CdZnSc4O8 (F-43m), at a pressure of 20 GPa | DFT (r2SCAN) | average electron effective mass: 0.46 m₀
KScTi2O6 (Amm2), in the KScZr2O6 lattice | DFT-PBE | average electron effective mass: 2.32 m₀
Sr2SnTiO6 (Fm-3m), at a pressure of 10 GPa | GLLB-SC (remark: doubtful) | average electron effective mass: 2.84 m₀
WSe2, atomically thin sheet, biaxially strained in plane by +0.5% | WC | average electron effective mass: 0.31 m₀
MgS3 (P-421m) | WC | average electron effective mass: 0.31 m₀
Ba2CaWO6 (I4/m), -4.5% biaxial strain in the (110) plane | DFT (r2SCAN) (remark: doubtful) | average electron effective mass: 0.84 m₀
W2Mo2S7Se (Pm), ε_biax = -1.6% in the (001) plane | vdW-DF2 (remark: doubtful) | average electron effective mass: 0.73 m₀
YGaAl4N6 (Cm), +4.5% biaxial strain in the (100) plane | GLLB-SC | average electron effective mass: 0.30 m₀
spinel MnCr2S4 (Fd-3m) | r2SCAN+rVV10 (remark: not the ground state) | average electron effective mass: 0.57 m₀
MgZnO2 (P3m1), ε_biax = +2% in the (10-10) plane | DFT-PBEsol | average electron effective mass: 0.24 m₀
InAl4P3As2 (R3m), +2.4% biaxial strain parallel to (0001), zero out-of-plane strain | DFT-PBE | average electron effective mass: 0.12 m₀
Ruddlesden-Popper Sr2ZrO4 (I4/mmm), -3% biaxial strain in the (001) plane | BLYP (remark: doubtful) | average electron effective mass: 0.52 m₀
MgSn3O4 (Amm2) | DFT (r2SCAN) | average electron effective mass: 0.30 m₀
AlBiO4 (P3221) | PBE+D3(BJ) | average electron effective mass: 0.65 m₀
HfZrO4 (P21/m) | DFT-PBE (remark: doubtful: the differences between the cells may be largely numerical noise or rounding) | average electron effective mass: 0.88 m₀
Rb2S (Pnma) | vdW-DF-C09 | average electron effective mass: 0.28 m₀